vdW-DF-C09 gives SrSc2O4 in C2/m a heat of formation of -3.50 eV per atom.